Computed values

Formula & Space group & System & experimental value & Theory & Remark & Average electron effective mass [m₀] \\
\hline
PbSiN$_{2}$ & R3m & - & - & PBE+D3(BJ) & - & 0.40 \\
caesium silver antimony chloride double perovskite & Fm$\bar{3}$m & [110], [001] shear strain component = +1.8% & - & BLYP & doubtful & 0.37 \\
ScYAlN$_{3}$ & P3m1 & - & - & DFT (PBEsol) & doubtful: the gap is so narrow that the bands may be inverted & 0.27 \\
LaYGa$_{2}$O$_{6}$ & Fm$\bar{3}$m & - & - & DFT (PBEsol) & - & 0.52 \\
PbFe$_{2}$TiO$_{6}$ & R3 & - & - & DFT (PBE) & doubtful & 5.45 \\
Mg3CdZn2Se6 & P3m1 & +3.38% shear strain between [1-100] and [0001] & - & DFT (r2SCAN) & - & 0.16 \\
tin(IV) oxide & P3$_{2}$21 & - & SnO2 (P42/mnm): electron mass = 0.3 m_e (density-of-states) & DFT (r2SCAN) & - & 0.33 \\
8H-zinc monosulfide & P6$_{3}$mc & (0001) plane strained biaxially by +1.6% & unstrained ZnS (phase not stated): electron mass = 0.28 m_e (at Γ) & DFT-LDA & - & 0.16 \\
Pb$_{2}$HfZrO$_{6}$ & I4mm & (110) plane strained biaxially by +1% & - & DFT (PBEsol) & - & 0.33 \\
orthorhombic-II hafnium(IV) oxide & - & 1.5 GPa & - & DFT (PBEsol) & - & 0.85 \\
SiO2 & P6422 & +4.5% uniaxial strain along [1-100], other dimensions held & SiO2 (amorphous): electron mass = 0.5 m_e (film, tunnelling effective mass, thermally grown thin oxide, Fowler-Nordheim tunnelling) & DFT (r2SCAN) & - & 0.52 \\
TlAsI4 & Cmmm & - & - & revPBE+D3(BJ) & - & 0.24 \\
YInGa$_{2}$O$_{6}$ & P$\bar{3}$m1 & - & - & DFT (PBE) & - & 0.30 \\
C & Fd-3m & -1% biaxial strain in the (001) plane & unstrained C (diamond, Fd-3m): electron mass = 0.386 m_e (single crystal, conductivity, time-resolved cyclotron resonance) & DFT (PBE) & - & 0.40 \\
CdPbSeTe & P3m1 & - & - & DFT (PBEsol) & - & 0.16 \\
Ga2SiO5 & Pnma & - & - & DFT (PBE) & - & 0.34 \\
chalcopyrite ZnSiP2 & I-42d & - & electron mass = 0.11 m_e & WC & - & 0.34 \\
SnGeSSe & Pmc21 & - & - & rVV10 & - & 0.28 \\
Cs2ClBr & P4/mmm & +3% biaxial strain in the (001) plane & - & DFT (PBEsol) & - & 0.33 \\
Sn$_{2}$PtS$_{5}$Se & Cm & - & - & r2SCAN+rVV10 & doubtful: the k-points may have missed a band edge, or a crossing of bands & 0.72 \\
TaNbO$_{5}$ & P2$_{1}$/m & - & - & DFT (PBE) & - & 0.58 \\
Na$_{2}$HgI$_{4}$ & I$\bar{4}$ & (001) plane strained biaxially by -1% & - & DFT (PBEsol) & - & 0.41 \\
InGaO3 & R32 & -0.5% biaxial strain in the (11-20) plane & - & DFT (PBE) & - & 0.17 \\
Al$_{5}$BN$_{6}$ & P3m1 & 5 GPa & - & r2SCAN+rVV10 & - & 0.37 \\
zirconium titanate & P2$_{1}$/m & 3 GPa & - & GLLB-SC & doubtful: the cell's symmetry or starting geometry may have kept it from a lower structure & 1.57 \\
ZrPtS$_{2}$Se$_{2}$ & - & ultrathin sheet, strained -0.75% along both in-plane axes & - & DFT (PBEsol) & - & 0.41 \\
BaSr$_{2}$Sn$_{3}$O$_{9}$ & P4/mmm & - & - & DFT (PBEsol) & - & 0.19 \\
I-aurous bromide & - & [001], [100] shear strain component = +3.6% & - & PBE+D3(BJ) & - & 0.19 \\
CsPbBr$_{2}$Cl & P4/mmm & (100) plane strained biaxially by +0.8% & - & DFT (PBEsol) & - & 0.20 \\
HfZrTi$_{2}$O$_{8}$ & P422 & uniaxially strained by -4.5% along [110] & - & DFT (r2SCAN) & doubtful & 3.52 \\
chalcopyrite zinc germanium diphosphide & - & (001) plane strained biaxially by -2% & - & DFT (PBE) & doubtful & 0.36 \\
periclase (magnesium monoxide) & - & - & - & DFT-LDA & - & 0.34 \\